DFT results

When Re3Fe3Ga2 (space group Pmmm) is calculated with MACE-MPA-0 (machine-learned potential), the arithmetic mean of the Voigt and Reuss shear moduli is 61.29 GPa, the Young's modulus (Voigt–Reuss–Hill average) is 167.9 GPa, the Voigt-Reuss-Hill Poisson ratio ν_VRH is 0.370, the polycrystalline P-wave velocity is 4.767 km/s, the vt (polycrystal) is 2.165 km/s and the Debye temperature from elastic wave velocities is 303.4 K.